Within r2SCANh, YGa4AlAs6 (space group P3m1) is found to have a theoretical E_gap of 1.35 eV.

As measured, CaCuO2 (P4/mmm) has a band gap of 1.5 eV. Within HSE06, orthorhombic calcium copper oxide (CaCuO2) (space group No. 65) is found to have a theoretical E_gap of 0.00 eV.

HfMoSn2S8 (space group C2/m) (+1.5% biaxial strain in the (010) plane, other dimensions held) was studied in r²SCAN, where its theoretical E_gap equals 0.00 eV.

Measurements on Ga2O3 (C2/m) find a band gap of 4.9 eV (direct). Within mBEEF, Rh2O3(II)-type gallium oxide is found to have a theoretical E_gap of 3.10 eV.

Within HSE06, trigonal ordered ZnS0.5Se0.5 (space group No. 156) (at 2 GPa) is found to have a theoretical E_gap of 2.79 eV.

Co2NiSi3P6 (space group C2) was studied in HSE06 (remark: doubtful), where its theoretical E_gap equals 0.29 eV.

Within rSCAN, tetragonal V-Tl compound V2Tl (space group No. 139) is found to have a theoretical E_gap of 0.00 eV.

Within MS-B86bl, tetragonal V-Co compound V2Co3 (space group No. 139) is found to have a theoretical E_gap of 0.00 eV.

Within HSE12s, tetragonal Pd-Ni-Zn-Cd compound Pd2Ni4ZnCd5 (space group No. 139) (at 4.5 GPa) is found to have a theoretical E_gap of 0.00 eV.

Experiment gives Mo2GaC (MAX phase, P63/mmc) a band gap of 0 eV (a metal, no gap). Within SCAN+rVV10, rhombohedral molybdenum gallium carbide (Mo2GaC) (space group No. 160) is found to have a theoretical E_gap of 0.00 eV.

Within HISS, MgS (space group P63mc) is found to have a theoretical E_gap of 5.09 eV.

Within r2SCAN+D3(BJ), rhombohedral lithium hafnium chloride (space group No. 148) (-3% [11-20] uniaxial strain) is found to have a theoretical E_gap of 4.53 eV.